Relaxed structures from a DFT study of an adlayer of OH on Al-terminated Ni2Al3(10-11)

They can include metastable forms and reference structures, such as a clean host or a free molecule. Learned potentials proposed many of the starting structures, and made any amorphous part.

A slab (Al60H17Ni30O17), relaxed in rev-vdW-DF2 with the first 50 atoms held:
124
Lattice="11.7163 0 0 -5.5533 10.3166 0 0 0 25" pbc="T T F"
Al 5.361 1.13 6
Al 1.908 3.193 6
Al -1.546 5.256 6
Al 6.716 7.32 6
Al 3.262 9.383 6
Al 2.685 0.572 6.107
Al 8.154 1.882 6.054
Al -0.769 2.635 6.107
Al 4.7 3.946 6.054
Al 7.493 4.698 6.107
Al 1.246 6.009 6.054
Al 4.039 6.762 6.107
Al -2.208 8.072 6.054
Al 0.585 8.825 6.107
Al 6.055 10.136 6.054
Ni 9.837 0.777 7.418
Ni 6.383 2.841 7.418
Ni 2.929 4.904 7.418
Ni -0.524 6.967 7.418
Ni -3.978 9.031 7.418
Ni 7.162 0.221 7.528
Ni 3.708 2.284 7.528
Ni 0.254 4.348 7.528
Ni -3.2 6.411 7.528
Ni 5.063 8.474 7.528
Al 2.598 0.427 8.839
Al -0.856 2.49 8.839
Al 7.407 4.553 8.839
Al 3.953 6.617 8.839
Al 0.499 8.68 8.839
Al 5.391 1.179 8.892
Al 8.184 1.932 8.946
Al 1.937 3.243 8.892
Al 4.73 3.995 8.946
Al -1.517 5.306 8.892
Al 1.276 6.059 8.946
Al 6.746 7.369 8.892
Al -2.178 8.122 8.946
Al 3.292 9.433 8.892
Al 6.085 10.185 8.946
Ni 7.074 0.074 10.257
Ni 3.62 2.138 10.257
Ni 0.166 4.201 10.257
Ni -3.287 6.264 10.257
Ni 4.975 8.328 10.257
Ni 0.945 1.582 10.366
Ni 9.207 3.645 10.366
Ni 5.753 5.708 10.366
Ni 2.299 7.771 10.366
Ni -1.155 9.835 10.366
Al 6.029 10.036 11.634
Al 8.104 1.772 11.659
Al -0.843 2.49 11.651
Al 2.01 3.322 11.749
Al 4.703 3.866 11.665
Al -1.471 5.349 11.732
Al 1.202 5.904 11.746
Al 6.777 7.441 11.717
Al -2.272 8 11.661
Al 0.486 8.717 11.733
Al 3.309 9.475 11.724
Al 2.626 0.49 11.75
Al 5.423 1.232 11.757
Al 7.452 4.618 11.802
Al 3.972 6.706 11.803
Ni 9.905 0.795 13.111
Ni 0.854 1.48 13.068
Ni 9.176 3.445 13.097
Ni 5.675 5.634 13.133
Ni 2.104 7.652 13.127
Ni -1.288 9.762 13.146
Ni 6.487 2.862 13.197
Ni 3.084 5.017 13.248
Ni -0.556 7.027 13.166
Ni -3.885 9.105 13.286
Al 7.01 7.202 14.334
Al -0.848 2.451 14.449
Al 1.796 3.359 14.419
Al -1.689 5.253 14.42
Al 3.229 9.382 14.374
Al 6.032 10.069 14.446
Al 5.391 1.109 14.464
Al 4.628 3.793 14.489
Al -2.115 8.036 14.566
Al 8.181 1.897 14.673
Al 0.535 8.588 14.663
Al 2.557 0.429 14.811
Al 7.189 4.368 14.835
O 8.238 5.874 15.147
Al 1.84 6.151 15.077
Al 4.706 6.526 15.352
O 1.028 4.601 15.547
O 4.596 2.321 15.643
O 4.112 8.323 15.551
O 8.266 0.351 15.675
O 2.106 2.079 15.783
O 0.266 10.112 15.801
O 5.594 4.745 15.942
H 0.123 4.657 16.013
H -3.261 6.312 16.024
H 3.751 2.177 16.138
O 7.929 3.184 16.095
O 6.317 7.232 16.104
O 0.884 7.418 16.119
H 4.702 8.911 16.114
H 7.451 0.154 16.204
H 1.202 2.049 16.215
O -0.58 2.29 16.245
O -1.353 4.911 16.252
O 6.008 9.932 16.268
H -0.6 10.056 16.306
O 3.24 6.066 16.392
O -2.056 7.577 16.359
H 8.746 3.53 16.515
H 6.331 8.146 16.478
O -2.355 10.161 16.463
H 0.028 7.219 16.557
H 11.244 0.461 16.662
H -0.847 3.071 16.767
H 5.528 4.362 16.841
H -1.488 5.746 16.751
H -2.294 8.413 16.826
H 3.035 6.737 17.071
H 2.769 0.296 17.209

A slab (Al60H17Ni30O17), relaxed in rev-vdW-DF2 with the first 50 atoms held:
124
Lattice="11.7163 0 0 -5.5533 10.3166 0 0 0 25" pbc="T T F"
Al 5.361 1.13 6
Al 1.908 3.193 6
Al -1.546 5.256 6
Al 6.716 7.32 6
Al 3.262 9.383 6
Al 2.685 0.572 6.107
Al 8.154 1.882 6.054
Al -0.769 2.635 6.107
Al 4.7 3.946 6.054
Al 7.493 4.698 6.107
Al 1.246 6.009 6.054
Al 4.039 6.762 6.107
Al -2.208 8.072 6.054
Al 0.585 8.825 6.107
Al 6.055 10.136 6.054
Ni 9.837 0.777 7.418
Ni 6.383 2.841 7.418
Ni 2.929 4.904 7.418
Ni -0.524 6.967 7.418
Ni -3.978 9.031 7.418
Ni 7.162 0.221 7.528
Ni 3.708 2.284 7.528
Ni 0.254 4.348 7.528
Ni -3.2 6.411 7.528
Ni 5.063 8.474 7.528
Al 2.598 0.427 8.839
Al -0.856 2.49 8.839
Al 7.407 4.553 8.839
Al 3.953 6.617 8.839
Al 0.499 8.68 8.839
Al 5.391 1.179 8.892
Al 8.184 1.932 8.946
Al 1.937 3.243 8.892
Al 4.73 3.995 8.946
Al -1.517 5.306 8.892
Al 1.276 6.059 8.946
Al 6.746 7.369 8.892
Al -2.178 8.122 8.946
Al 3.292 9.433 8.892
Al 6.085 10.185 8.946
Ni 7.074 0.074 10.257
Ni 3.62 2.138 10.257
Ni 0.166 4.201 10.257
Ni -3.287 6.264 10.257
Ni 4.975 8.328 10.257
Ni 0.945 1.582 10.366
Ni 9.207 3.645 10.366
Ni 5.753 5.708 10.366
Ni 2.299 7.771 10.366
Ni -1.155 9.835 10.366
Al 8.085 1.787 11.643
Al 6.035 10.059 11.633
Al 5.417 1.215 11.737
Al -0.831 2.505 11.659
Al 4.68 3.866 11.675
Al 7.438 4.596 11.744
Al -1.473 5.362 11.716
Al -2.3 7.999 11.66
Al 0.483 8.679 11.685
Al 3.324 9.491 11.695
Al 2.645 0.511 11.824
Al 2.001 3.316 11.779
Al 1.215 5.897 11.757
Al 3.981 6.702 11.817
Al 6.771 7.436 11.76
Ni 9.84 0.855 13.09
Ni 0.836 1.474 13.113
Ni 9.159 3.475 13.098
Ni 2.098 7.681 13.13
Ni -1.215 9.67 13.053
Ni 6.452 2.839 13.168
Ni 5.707 5.59 13.167
Ni -0.55 7.015 13.164
Ni 3.092 5.032 13.283
Ni -3.909 9.162 13.375
Al 3.109 9.479 14.321
Al 5.319 1.061 14.392
Al -1.639 5.281 14.407
Al 6.961 7.22 14.421
Al 5.801 9.914 14.372
Al -0.871 2.441 14.456
Al 1.798 3.362 14.475
Al -2.15 8.089 14.532
Al 4.67 3.788 14.557
Al 7.417 4.406 14.577
Al 0.475 8.656 14.624
Al 8.135 1.885 14.673
Al 1.697 6.249 15.04
O 8.223 5.975 15.205
Al 4.574 6.411 15.232
O 4.525 8.608 15.176
Al 1.959 0.345 15.333
O 4.472 2.223 15.513
O 1.071 4.647 15.62
O 8.217 0.344 15.734
O 0.204 10.157 15.806
O 1.997 2.159 15.973
O 7.829 3.242 16.017
H -3.095 6.456 16.018
H 3.668 2.095 16.07
H 0.157 4.678 16.061
O 5.026 4.763 16.125
O 0.713 7.491 16.101
H 4.766 8.775 16.114
O -5.284 10.281 16.113
H 7.356 0.17 16.203
O -1.356 4.94 16.25
O 6.096 7.15 16.159
O -0.697 2.375 16.274
O 3.097 6.542 16.308
H -0.649 10.101 16.325
H 1.132 2.331 16.436
O -2.074 7.629 16.355
H -0.192 0.755 16.505
H 8.597 3.537 16.547
H -0.193 7.344 16.464
H -1.02 3.184 16.721
H 6.467 6.449 16.721
O -2.426 10.179 16.677
H -1.457 5.755 16.781
H -2.331 8.454 16.843
H 4.52 4.525 16.923
H 2.851 7.296 16.871
H 2.921 0.326 17.506

A slab (Al60H18Ni30O18), relaxed in rev-vdW-DF2 with the first 50 atoms held:
126
Lattice="11.7163 0 0 -5.5533 10.3166 0 0 0 25" pbc="T T F"
Al 5.361 1.13 6
Al 1.908 3.193 6
Al -1.546 5.256 6
Al 6.716 7.32 6
Al 3.262 9.383 6
Al 2.685 0.572 6.107
Al 8.154 1.882 6.054
Al -0.769 2.635 6.107
Al 4.7 3.946 6.054
Al 7.493 4.698 6.107
Al 1.246 6.009 6.054
Al 4.039 6.762 6.107
Al -2.208 8.072 6.054
Al 0.585 8.825 6.107
Al 6.055 10.136 6.054
Ni 9.837 0.777 7.418
Ni 6.383 2.841 7.418
Ni 2.929 4.904 7.418
Ni -0.524 6.967 7.418
Ni -3.978 9.031 7.418
Ni 7.162 0.221 7.528
Ni 3.708 2.284 7.528
Ni 0.254 4.348 7.528
Ni -3.2 6.411 7.528
Ni 5.063 8.474 7.528
Al 2.598 0.427 8.839
Al -0.856 2.49 8.839
Al 7.407 4.553 8.839
Al 3.953 6.617 8.839
Al 0.499 8.68 8.839
Al 5.391 1.179 8.892
Al 8.184 1.932 8.946
Al 1.937 3.243 8.892
Al 4.73 3.995 8.946
Al -1.517 5.306 8.892
Al 1.276 6.059 8.946
Al 6.746 7.369 8.892
Al -2.178 8.122 8.946
Al 3.292 9.433 8.892
Al 6.085 10.185 8.946
Ni 7.074 0.074 10.257
Ni 3.62 2.138 10.257
Ni 0.166 4.201 10.257
Ni -3.287 6.264 10.257
Ni 4.975 8.328 10.257
Ni 0.945 1.582 10.366
Ni 9.207 3.645 10.366
Ni 5.753 5.708 10.366
Ni 2.299 7.771 10.366
Ni -1.155 9.835 10.366
Al 6.021 10.064 11.641
Al 8.087 1.809 11.674
Al -0.844 2.536 11.668
Al 4.699 3.861 11.659
Al -1.462 5.361 11.741
Al 1.209 5.894 11.667
Al 4 6.632 11.727
Al -2.277 7.971 11.709
Al 3.345 9.518 11.652
Al 2.646 0.487 11.785
Al 5.413 1.234 11.753
Al 1.988 3.295 11.782
Al 7.458 4.628 11.84
Al 6.763 7.437 11.77
Al 0.531 8.775 11.78
Ni 2.243 7.626 12.996
Ni 9.892 0.866 13.09
Ni 0.831 1.518 13.131
Ni 9.158 3.494 13.136
Ni -0.412 7.038 13.144
Ni 2.993 4.982 13.232
Ni 5.67 5.559 13.178
Ni -3.983 9.19 13.221
Ni -1.292 9.588 13.166
Ni 6.514 2.88 13.34
Al 3.157 9.386 14.201
Al 5.485 0.919 14.355
Al 4.519 3.676 14.407
Al -1.717 5.416 14.386
Al -0.911 2.508 14.482
Al 6.839 7.233 14.455
Al 5.919 10.007 14.498
Al 1.706 3.42 14.561
Al 1.306 6.152 14.586
Al 4.067 6.62 14.635
Al 8.206 1.771 14.68
Al 2.444 0.788 14.781
O -3.117 6.615 14.923
Al -2.503 8.438 15.004
Al 0.14 8.477 15.018
O 4.049 1.82 15.146
O 4.539 8.48 15.058
O 8.277 0.121 15.618
Al 6.831 3.987 15.591
O 1.01 4.722 15.664
H 8.284 6.072 15.786
O 0.258 10.168 15.943
O 1.902 2.208 15.991
O 1.427 7.483 15.953
H 4.628 8.67 16.019
H 4.03 2.09 16.095
O 5.095 3.921 16.181
H 0.143 4.755 16.167
O -1.36 5.232 16.244
O -1.197 7.973 16.245
O -2.918 9.885 16.162
H 1.916 10.29 16.171
O -0.831 2.428 16.296
O 7.764 2.582 16.309
O 6.598 7.452 16.304
O 6.096 10.126 16.32
H 0.996 2.176 16.387
O 4.081 6.22 16.417
H -1.173 6.996 16.431
H 4.654 4.823 16.468
H 6.491 8.366 16.643
H -3.809 9.909 16.599
H -0.467 10.147 16.602
H 11.25 0.619 16.703
H -1.044 3.291 16.7
O 7.638 5.176 16.689
H -2.181 5.109 16.77
H 4.864 6.683 16.791
H 1.369 7.255 16.9
H 8.395 2.67 17.045
H 7.105 5.969 16.969

A slab (Al60H18Ni30O18), relaxed in rev-vdW-DF2 with the first 50 atoms held:
126
Lattice="11.7163 0 0 -5.5533 10.3166 0 0 0 25" pbc="T T F"
Al 5.361 1.13 6
Al 1.908 3.193 6
Al -1.546 5.256 6
Al 6.716 7.32 6
Al 3.262 9.383 6
Al 2.685 0.572 6.107
Al 8.154 1.882 6.054
Al -0.769 2.635 6.107
Al 4.7 3.946 6.054
Al 7.493 4.698 6.107
Al 1.246 6.009 6.054
Al 4.039 6.762 6.107
Al -2.208 8.072 6.054
Al 0.585 8.825 6.107
Al 6.055 10.136 6.054
Ni 9.837 0.777 7.418
Ni 6.383 2.841 7.418
Ni 2.929 4.904 7.418
Ni -0.524 6.967 7.418
Ni -3.978 9.031 7.418
Ni 7.162 0.221 7.528
Ni 3.708 2.284 7.528
Ni 0.254 4.348 7.528
Ni -3.2 6.411 7.528
Ni 5.063 8.474 7.528
Al 2.598 0.427 8.839
Al -0.856 2.49 8.839
Al 7.407 4.553 8.839
Al 3.953 6.617 8.839
Al 0.499 8.68 8.839
Al 5.391 1.179 8.892
Al 8.184 1.932 8.946
Al 1.937 3.243 8.892
Al 4.73 3.995 8.946
Al -1.517 5.306 8.892
Al 1.276 6.059 8.946
Al 6.746 7.369 8.892
Al -2.178 8.122 8.946
Al 3.292 9.433 8.892
Al 6.085 10.185 8.946
Ni 7.074 0.074 10.257
Ni 3.62 2.138 10.257
Ni 0.166 4.201 10.257
Ni -3.287 6.264 10.257
Ni 4.975 8.328 10.257
Ni 0.945 1.582 10.366
Ni 9.207 3.645 10.366
Ni 5.753 5.708 10.366
Ni 2.299 7.771 10.366
Ni -1.155 9.835 10.366
Al 6.029 10.082 11.623
Al 8.063 1.819 11.666
Al -0.845 2.529 11.669
Al 4.695 3.861 11.671
Al -1.465 5.358 11.734
Al 1.215 5.889 11.667
Al 3.997 6.63 11.733
Al -2.296 7.968 11.699
Al 0.54 8.738 11.734
Al 3.346 9.514 11.651
Al 2.663 0.503 11.833
Al 5.418 1.221 11.756
Al 1.983 3.296 11.79
Al 7.45 4.633 11.842
Al 6.756 7.449 11.777
Ni 2.232 7.628 13.019
Ni 9.838 0.874 13.076
Ni 9.146 3.489 13.124
Ni -0.418 7.025 13.137
Ni -1.222 9.548 13.081
Ni 0.829 1.523 13.165
Ni 2.988 4.977 13.244
Ni 5.675 5.563 13.209
Ni 6.469 2.892 13.336
Ni -3.986 9.222 13.256
Al 3.078 9.419 14.212
Al 5.339 0.943 14.352
Al 4.481 3.654 14.438
Al -1.731 5.396 14.374
Al 5.785 9.928 14.365
Al -0.926 2.501 14.466
Al 6.875 7.253 14.457
Al 1.74 3.363 14.605
Al 1.298 6.118 14.58
Al 4.061 6.646 14.622
Al 8.151 1.805 14.672
O -3.098 6.632 14.919
Al -2.401 8.45 14.907
Al 0.217 8.484 14.977
O 3.918 1.863 15.118
O 4.523 8.574 15.099
Al 1.85 0.709 15.234
O 8.225 0.167 15.635
Al 6.8 4.056 15.569
O 0.984 4.695 15.655
H 8.302 6.124 15.794
O 0.204 10.191 15.908
O 1.455 7.457 15.955
O 0.196 0.042 16.103
H 3.952 2.061 16.08
H 4.522 8.618 16.078
H 7.405 0.039 16.175
O 1.845 2.286 16.225
O 5.076 3.958 16.196
H 0.121 4.727 16.163
O -1.389 5.202 16.239
O -1.141 7.938 16.202
O -2.694 9.874 16.226
O -0.893 2.45 16.292
O 7.728 2.642 16.287
O 6.617 7.55 16.304
O 4.125 6.311 16.416
H -1.123 6.96 16.367
H -0.331 0.773 16.515
H 4.653 4.858 16.478
H -0.582 10.118 16.494
H 0.962 2.44 16.638
H -1.174 3.317 16.648
H 6.611 8.493 16.564
O 7.616 5.224 16.699
H 4.947 6.742 16.746
H -2.216 5.135 16.767
H 1.334 7.231 16.897
H 8.338 2.712 17.041
H 7.1 6.016 16.995
H -3.01 9.611 17.108

A slab (Al60H18Ni30O18), relaxed in rev-vdW-DF2 with the first 50 atoms held:
126
Lattice="11.7163 0 0 -5.5533 10.3166 0 0 0 25" pbc="T T F"
Al 5.361 1.13 6
Al 1.908 3.193 6
Al -1.546 5.256 6
Al 6.716 7.32 6
Al 3.262 9.383 6
Al 2.685 0.572 6.107
Al 8.154 1.882 6.054
Al -0.769 2.635 6.107
Al 4.7 3.946 6.054
Al 7.493 4.698 6.107
Al 1.246 6.009 6.054
Al 4.039 6.762 6.107
Al -2.208 8.072 6.054
Al 0.585 8.825 6.107
Al 6.055 10.136 6.054
Ni 9.837 0.777 7.418
Ni 6.383 2.841 7.418
Ni 2.929 4.904 7.418
Ni -0.524 6.967 7.418
Ni -3.978 9.031 7.418
Ni 7.162 0.221 7.528
Ni 3.708 2.284 7.528
Ni 0.254 4.348 7.528
Ni -3.2 6.411 7.528
Ni 5.063 8.474 7.528
Al 2.598 0.427 8.839
Al -0.856 2.49 8.839
Al 7.407 4.553 8.839
Al 3.953 6.617 8.839
Al 0.499 8.68 8.839
Al 5.391 1.179 8.892
Al 8.184 1.932 8.946
Al 1.937 3.243 8.892
Al 4.73 3.995 8.946
Al -1.517 5.306 8.892
Al 1.276 6.059 8.946
Al 6.746 7.369 8.892
Al -2.178 8.122 8.946
Al 3.292 9.433 8.892
Al 6.085 10.185 8.946
Ni 7.074 0.074 10.257
Ni 3.62 2.138 10.257
Ni 0.166 4.201 10.257
Ni -3.287 6.264 10.257
Ni 4.975 8.328 10.257
Ni 0.945 1.582 10.366
Ni 9.207 3.645 10.366
Ni 5.753 5.708 10.366
Ni 2.299 7.771 10.366
Ni -1.155 9.835 10.366
Al 6.009 10.072 11.631
Al 5.413 1.241 11.74
Al 8.085 1.799 11.676
Al -0.854 2.527 11.666
Al 4.697 3.859 11.654
Al -1.456 5.349 11.743
Al 1.214 5.886 11.709
Al 3.95 6.617 11.699
Al 6.767 7.461 11.705
Al -2.275 7.972 11.697
Al 3.345 9.501 11.668
Al 2.635 0.493 11.754
Al 1.991 3.293 11.773
Al 7.471 4.613 11.807
Al 0.568 8.795 11.794
Ni 9.889 0.852 13.103
Ni 0.822 1.519 13.128
Ni -0.427 7.044 13.091
Ni -1.282 9.629 13.093
Ni 9.142 3.479 13.151
Ni 3.003 4.97 13.224
Ni 5.721 5.543 13.154
Ni 2.154 7.563 13.224
Ni -3.98 9.202 13.177
Ni 6.517 2.895 13.334
Al 3.162 9.407 14.243
Al 5.514 0.909 14.325
Al 6.982 7.192 14.332
Al 4.514 3.678 14.403
Al -1.866 5.436 14.362
Al 4.255 6.751 14.421
Al -0.918 2.494 14.498
Al 1.668 3.444 14.543
Al 5.968 9.992 14.498
Al 2.506 0.78 14.717
Al 8.2 1.774 14.701
O -3.087 6.717 14.898
Al -2.379 8.431 14.888
Al 0.343 8.411 14.952
O 4.096 1.829 15.138
O 4.606 8.522 15.069
Al 1.904 6.151 15.165
Al 6.865 4.035 15.558
O 8.335 0.14 15.685
O 1.065 4.703 15.79
O 1.926 2.176 15.939
O 0.299 10.135 15.864
H 4.774 8.71 16.021
H 4.044 2.047 16.097
H 0.111 4.82 16.119
O 3.615 6.196 16.122
O -1.091 7.95 16.127
O -2.837 9.856 16.091
O 5.112 3.955 16.186
O -1.319 5.256 16.172
H 8.156 5.835 16.177
H 1.961 10.302 16.214
H 1.023 2.119 16.336
O -0.808 2.365 16.314
O 7.699 2.579 16.32
H -1.146 6.972 16.309
O 1.399 7.539 16.308
O 6.441 7.392 16.375
O 6.182 10.044 16.35
H 4.678 4.777 16.52
H -3.732 9.881 16.52
H -0.465 10.053 16.473
H 11.353 0.541 16.745
O 7.607 5.205 16.716
H -0.94 3.207 16.782
H -2.076 5.041 16.756
H 3.569 6.859 16.836
H 6.577 8.271 16.804
H 6.832 6.588 16.861
H 8.325 2.685 17.058
H 0.882 7.39 17.121

A slab (Al60H18Ni30O18), relaxed in rev-vdW-DF2 with the first 50 atoms held:
126
Lattice="11.7163 0 0 -5.5533 10.3166 0 0 0 25" pbc="T T F"
Al 5.361 1.13 6
Al 1.908 3.193 6
Al -1.546 5.256 6
Al 6.716 7.32 6
Al 3.262 9.383 6
Al 2.685 0.572 6.107
Al 8.154 1.882 6.054
Al -0.769 2.635 6.107
Al 4.7 3.946 6.054
Al 7.493 4.698 6.107
Al 1.246 6.009 6.054
Al 4.039 6.762 6.107
Al -2.208 8.072 6.054
Al 0.585 8.825 6.107
Al 6.055 10.136 6.054
Ni 9.837 0.777 7.418
Ni 6.383 2.841 7.418
Ni 2.929 4.904 7.418
Ni -0.524 6.967 7.418
Ni -3.978 9.031 7.418
Ni 7.162 0.221 7.528
Ni 3.708 2.284 7.528
Ni 0.254 4.348 7.528
Ni -3.2 6.411 7.528
Ni 5.063 8.474 7.528
Al 2.598 0.427 8.839
Al -0.856 2.49 8.839
Al 7.407 4.553 8.839
Al 3.953 6.617 8.839
Al 0.499 8.68 8.839
Al 5.391 1.179 8.892
Al 8.184 1.932 8.946
Al 1.937 3.243 8.892
Al 4.73 3.995 8.946
Al -1.517 5.306 8.892
Al 1.276 6.059 8.946
Al 6.746 7.369 8.892
Al -2.178 8.122 8.946
Al 3.292 9.433 8.892
Al 6.085 10.185 8.946
Ni 7.074 0.074 10.257
Ni 3.62 2.138 10.257
Ni 0.166 4.201 10.257
Ni -3.287 6.264 10.257
Ni 4.975 8.328 10.257
Ni 0.945 1.582 10.366
Ni 9.207 3.645 10.366
Ni 5.753 5.708 10.366
Ni 2.299 7.771 10.366
Ni -1.155 9.835 10.366
Al 8.085 1.802 11.639
Al 6.041 10.052 11.633
Al -0.836 2.514 11.658
Al 4.685 3.83 11.691
Al -1.475 5.366 11.716
Al 1.198 5.909 11.727
Al 3.98 6.691 11.729
Al -2.293 7.994 11.666
Al 0.484 8.677 11.697
Al 3.339 9.502 11.673
Al 2.643 0.501 11.834
Al 5.423 1.207 11.755
Al 1.984 3.308 11.798
Al 7.447 4.609 11.784
Al 6.769 7.424 11.772
Ni 9.837 0.869 13.081
Ni 0.827 1.468 13.125
Ni 9.159 3.489 13.112
Ni 3.047 5.103 13.13
Ni 5.662 5.552 13.105
Ni 2.152 7.684 13.142
Ni -1.219 9.658 13.075
Ni 6.498 2.833 13.217
Ni -0.532 7.005 13.198
Ni -3.921 9.136 13.408
Al 3.032 9.569 14.282
Al 5.347 1.01 14.419
Al -1.658 5.273 14.409
Al 6.91 7.154 14.412
Al 5.793 9.931 14.365
Al -0.902 2.426 14.466
Al -2.166 8.057 14.547
Al 1.72 3.161 14.573
Al 4.244 6.841 14.642
Al 0.455 8.661 14.64
Al 8.176 1.877 14.692
Al 4.934 3.705 14.707
Al 7.397 4.352 14.808
Al 1.364 6.247 14.86
O 3.227 4.085 15.077
O 4.439 8.71 15.148
O 8.19 5.972 15.233
Al 1.96 0.196 15.433
O 0.894 4.582 15.451
O 8.191 0.343 15.749
O 4.624 2.119 15.665
H 3.101 4.758 15.806
O 5.809 7.014 15.936
O 0.217 10.09 15.853
H 0.021 4.627 15.989
O 3.035 6.356 16.002
O 1.954 1.997 16.058
H 3.764 2.029 16.131
O 8.091 3.133 16.109
O 5.902 4.447 16.132
H -3.155 6.448 16.058
O 0.681 7.444 16.131
H 4.738 8.702 16.087
O -5.319 10.173 16.143
H 7.335 0.163 16.224
O -0.669 2.313 16.289
O -1.41 4.897 16.283
H 5.922 6.114 16.329
O -2.061 7.588 16.371
H -0.632 10.051 16.376
H 1.068 2.143 16.497
H 8.922 3.489 16.487
H -0.248 7.36 16.465
H -0.217 0.64 16.554
H -0.955 3.095 16.798
H 6.114 3.798 16.831
H -1.501 5.717 16.811
H 2.879 6.863 16.818
O -2.421 10.082 16.785
H -2.294 8.407 16.885
H 2.954 0.285 17.587

A slab (Al60H20Ni30O20), relaxed in rev-vdW-DF2 with the first 50 atoms held:
130
Lattice="11.7163 0 0 -5.5533 10.3166 0 0 0 25" pbc="T T F"
Al 5.361 1.13 6
Al 1.908 3.193 6
Al -1.546 5.256 6
Al 6.716 7.32 6
Al 3.262 9.383 6
Al 2.685 0.572 6.107
Al 8.154 1.882 6.054
Al -0.769 2.635 6.107
Al 4.7 3.946 6.054
Al 7.493 4.698 6.107
Al 1.246 6.009 6.054
Al 4.039 6.762 6.107
Al -2.208 8.072 6.054
Al 0.585 8.825 6.107
Al 6.055 10.136 6.054
Ni 9.837 0.777 7.418
Ni 6.383 2.841 7.418
Ni 2.929 4.904 7.418
Ni -0.524 6.967 7.418
Ni -3.978 9.031 7.418
Ni 7.162 0.221 7.528
Ni 3.708 2.284 7.528
Ni 0.254 4.348 7.528
Ni -3.2 6.411 7.528
Ni 5.063 8.474 7.528
Al 2.598 0.427 8.839
Al -0.856 2.49 8.839
Al 7.407 4.553 8.839
Al 3.953 6.617 8.839
Al 0.499 8.68 8.839
Al 5.391 1.179 8.892
Al 8.184 1.932 8.946
Al 1.937 3.243 8.892
Al 4.73 3.995 8.946
Al -1.517 5.306 8.892
Al 1.276 6.059 8.946
Al 6.746 7.369 8.892
Al -2.178 8.122 8.946
Al 3.292 9.433 8.892
Al 6.085 10.185 8.946
Ni 7.074 0.074 10.257
Ni 3.62 2.138 10.257
Ni 0.166 4.201 10.257
Ni -3.287 6.264 10.257
Ni 4.975 8.328 10.257
Ni 0.945 1.582 10.366
Ni 9.207 3.645 10.366
Ni 5.753 5.708 10.366
Ni 2.299 7.771 10.366
Ni -1.155 9.835 10.366
Al 5.449 1.28 11.641
Al 4.565 3.891 11.642
Al 7.39 4.5 11.629
Al -2.237 7.913 11.646
Al 2.675 0.5 11.688
Al 8.09 1.801 11.687
Al 1.173 5.934 11.711
Al 0.511 8.669 11.72
Al 3.332 9.501 11.734
Al 5.984 10.069 11.66
Al -0.793 2.579 11.808
Al 3.976 6.756 11.806
Al 6.783 7.424 11.783
Al 1.951 3.306 11.851
Al -1.523 5.294 11.861
Ni 5.702 5.569 12.95
Ni -3.854 9.158 13.032
Ni 9.838 0.927 13.09
Ni 0.979 1.404 13.105
Ni 3.008 5.119 13.146
Ni -1.28 9.608 13.096
Ni 6.398 2.912 13.234
Ni 9.064 3.518 13.158
Ni -0.487 6.873 13.288
Ni 2.201 7.714 13.317
Al 5.368 1.076 14.196
Al 7.494 4.789 14.32
Al 2.827 9.998 14.344
Al 4.739 3.996 14.405
Al 11.429 0.064 14.486
Al -2.298 7.834 14.492
Al 0.362 8.669 14.485
Al 2.642 0.365 14.643
Al 6.207 7.163 14.566
Al 1.169 2.819 14.901
Al -1.456 5.08 14.889
Al 1.188 6.142 14.999
Al 9.81 2.13 15.074
O 1.93 4.467 15.077
O 7.93 6.618 15.093
O 3.955 1.481 15.34
O 6.29 8.826 15.285
O 6.916 0.636 15.36
Al 3.451 7.535 15.363
O -0.564 3.451 15.487
H 2.732 4.419 15.731
Al 6.922 2.538 15.881
H -4.678 9.15 15.921
H -3.48 6.492 16.032
O 5.007 6.81 15.957
O 3.447 9.249 15.969
O 10.885 0.882 16.109
O 4.172 4.277 16.115
O 6.919 4.391 16.066
H 1.044 10.237 16.065
O -0.164 5.82 16.214
H 4.817 5.848 16.17
H 4.256 1.639 16.275
O -1.983 7.976 16.316
O 0.491 8.87 16.32
O -3.506 10.091 16.303
H -0.356 3.599 16.44
H 4.17 9.739 16.424
O 8.649 2.41 16.495
H -0.595 6.666 16.478
O 2.264 6.748 16.468
O -2.46 4.962 16.638
H -0.449 8.717 16.614
H -0.161 1.235 16.735
O 1.419 2.332 16.68
H 7.628 4.722 16.684
H -2.517 8.72 16.689
H 1.852 0.593 16.82
H 8.917 3.329 16.818
H 4.598 3.718 16.807
H 1.718 7.452 16.894
O 5.681 2.241 17.183
H 1.985 2.894 17.231
H -1.891 5.353 17.321
H 5.931 1.746 17.978
